DFT results

compound & symmetry & functional & formation energy from the elements [eV/atom] \\
\hline
NaSr2OsO6 & P21/c & r2SCAN meta-GGA & -2.18 \\